Calculated properties

Compound, Symmetry, System, Functional, Remark, Result
tetragonal SrPd2As4, I4/mmm, -, r²SCAN, -, incompressibility 77 GPa
rhombohedral GaAl4P2As3, R3m, "neutral As vacancy (V_{As}) (site 3 of 3), 70 atoms per supercell", HSE, doubtful, total spin moment ms of the cell 0.500 μ_B; maximum spin magnetic moment on a single atom 0.048 μ_B